First-principles data

HfAlC2 (#123), neutral Al-on-Hf antisite defect, supercell size: 32 atoms by HSE06 -> density of states within about 0.4 eV of the Fermi level 0.433 states/eV per atom